Calculated properties

HSE06+D3 run on C4H6N2S2Ge [Pmmn] finished: computed E_g^dir = 4.645 eV
mBEEF run on C18H4Cl4N4S4 [P-1], under 1.5 GPa finished: computed E_g^dir = 1.499 eV
DFT-HSE06 run on rock-salt magnesium sulfide finished: computed E_g^dir = 4.871 eV, E − E_ZB = -22.45 meV per atom
DFT-r2SCAN run on Pb5Be2S5Se2 [Cm] finished: computed E_g^dir = 1.403 eV
DFT-HSE06 run on MgLi2SiS4 [I-4], (001) biaxial strain, ε = +2% finished: computed E_g^dir = 4.657 eV, strain energy E_s = 1.937 meV per atom, average in-plane normal stress (+ tensile, − compressive) = 0.773 GPa
DFT-PBEsol run on Cu3KRb2P2 [R-3m] finished: computed E_g^dir = 1.319 eV
TASK run on MoCa2SrN4 [Pmn21] finished: computed E_g^dir = 3.672 eV
GW (G₀W₀@r2SCAN) run on Al2GaB2P5 [R3m] finished: computed E_g^dir = 1.810 eV, optical transition energy (median) = 6.045 eV
DFT-r2SCAN run on Al2InSc3N6 [Amm2] finished: computed E_g^dir = 1.178 eV
DFT-r2SCAN run on SeF6 (selenium hexafluoride) [Im-3m], under 6 GPa finished: computed E_g^dir = 5.317 eV
DFT-HSE06 run on Sr5O4Se [C2/m] finished: computed E_g^dir = 2.952 eV
SCAN0 run on SrHfSe3 [Amm2], on the lattice of BaHfSe3 finished: computed E_g^dir = 2.424 eV, optical transition energy (median) = 5.149 eV
r2SCAN+D3(BJ) run on NbOBr3 (niobium oxytribromide) [Aem2], using the VOBr3 cell parameters finished: computed E_g^dir = 1.884 eV
optB88-vdW run on CIN [Pmmn], under 1.5 GPa finished: computed E_g^dir = 3.550 eV
DFT-PBEsol run on tetragonal calcium titanate, uniaxial [001] strain of -0.75% finished: computed E_g^dir = 2.328 eV; vs observed: unstrained CaTiO3 (orthorhombic perovskite, Pnma): smallest direct gap 3.5 eV (Gamma-Gamma, approximate)
HSE06+D3 run on As2S3 (arsenic trisulfide) [P-1], (001) biaxial strain, ε = -1% finished: computed E_g^dir = 3.025 eV, strain energy E_s = 0.972 meV per atom, average in-plane normal stress (+ tensile, − compressive) = -0.519 GPa; vs observed: unstrained As2S3 (phase not stated): smallest direct gap 2.9 eV (single crystal, optical absorption and reflectivity)
DFT-HSE06 run on β-CuRbC2 finished: computed E_g^dir = 3.309 eV, Hill shear modulus = 13.79 GPa, Hill-averaged Young's modulus = 35.82 GPa, C11 = 28.60 GPa, C12 = 13.94 GPa, C13 = 0.01 GPa
DFT-HSE06 run on PdBaS2 [Cmcm], (001) biaxial strain, ε = -3% finished: computed E_g^dir = 1.723 eV, strain energy E_s = 17.34 meV per atom, average in-plane normal stress (+ tensile, − compressive) = -3.682 GPa
PBEsol0 run on Sr2TiO3F2 [P4/nmm] finished: computed E_g^dir = 5.396 eV
LDA (VWN) run on ordered YSc0.5Al0.5N2 [C2/m] finished: computed E_g^dir = 1.115 eV
DFT-r2SCAN run on ordered RhSbSe0.25S0.75 [R3] finished: computed E_g^dir = 1.331 eV
DFT-r2SCAN run on Ca2Sr2SiGe [P-4m2] finished: computed E_g^dir = 0.637 eV
DFT-PBEsol run on double perovskite ZnUBa2O6, +4.5% equibiaxial strain in (001), other strain components zero finished: computed E_g^dir = 1.762 eV
DSH run on SiSeS [Pbcm], Pbcm-type order, 67% pairs of dissimilar atoms finished: computed E_g^dir = 4.564 eV